Simulation summary

crystal; symmetry; functional; remark; energy of mixing from Ga2Al2NP3 and Ga2Al2NAs3 in the Cm structure [meV/atom]
Al2Ga2NAsP2; Cm; MACE-MPA-0 (machine-learned potential); -; -5.062
Al4Ga4N2As5P; Cm; LDA; doubtful: it includes the strain energy of another functional's geometry; 9.042